Calculated properties

formula & symmetry & case & theory & remark & specific surface energy [J m⁻²] \\
\hline
PtIn2 & Fm-3m & (111) surface, 18.7 Å film & revPBE & doubtful: it includes the strain energy of another functional's geometry & 0.6 \\